Computed values

At the DFT (r2SCAN) level, Zn at the Σ13 (431)[-111] symmetric tilt grain boundary in fcc Cu (substituted for Cu where the boundary is most open, one solute atom per 0.98 nm² of grain boundary) (remark: this method missed its lab check) shows an impurity segregation energy with respect to the substitutional position in bulk Cu (negative = attractive) of -0.19 eV.